Calculated properties

r2SCAN+rVV10 run on single Ru adatom on the Cu(111) surface alloy with 25 at.% Ti in the outermost layer (remark: this method missed its lab check on metal adatoms; the added element's arrangement is assumed) finished: adatom binding energy relative to the free atom (negative = bound) = -5.020 eV